First-principles data

α-cristobalite SiO2(101) surface with a single-silanol density of 4.9 nm⁻², reaction O-Hf(C5H5)(NMe2)2* → O-Hf(C5H5)(NMeCH2)* + HNMe2 (hydrogen transfer between ligands; following O-H* + HfCp(NMe2)3 → O-Hf(C5H5)(NMe2)2* + HNMe2; the grafted Hf is bonded to one O of the surface), 1.63 nm² cell by RPBE//r2SCAN+rVV10 (remark: not checked against measurements) => forward activation energy 1.49 eV, E_a,rev (from adsorbed products) 0.70 eV
hydrogen-passivated silicon (001) 2×1 surface at −3.0% strain parallel to the surface, reaction SiH4(g) + H* → SiH3* + H2(g) (exchange with a surface group; the molecule's Si atom gives one of its own H atoms to the leaving group, and takes the surface's) at a surface Si atom, 2.22 nm² cell by RPBE//r2SCAN+rVV10 (remark: not checked against measurements) => activation energy with respect to the adsorbed reactant 2.26 eV, ΔE_TS with reactants at infinite separation as reference 2.37 eV, E_a,rev (from adsorbed products) 2.28 eV, ΔE‡_overall, largest rise from any state to a subsequent one, desorption step included 2.37 eV